DFT results

Task: estimate the derived from first-order quasi-harmonic phonons in HSE06 (with r2SCAN's k-mesh correction) result for N3 P1 Si1 in #9.
Answer: HSE06-calculated strength of the thermoelastic relaxation at 300 K 0.30 parts per thousand